compound & symmetry & theory & bulk modulus K [GPa] \\
\hline
monoclinic K$_2$Ti$_4$O$_9$ & C2/m & r2SCAN meta-GGA & 78 \\